First-principles data

rev-vdW-DF2 predicts that Mo(CH2CHCH2) on Mo(321) has a shortest Mo-Mo bond length at the adsorbate/surface interface of 2.40 Å, a nearest-neighbour C_ads–Mo_surf distance of 2.16 Å, a longest C–H bond in the adsorbed species of 1.14 Å, a d(C–C) in the adsorbate of 1.46 Å, a length of the Mo–C bond in the adsorbed state of 2.48 Å and a length of the Mo–H bond in the adsorbed state of 2.15 Å.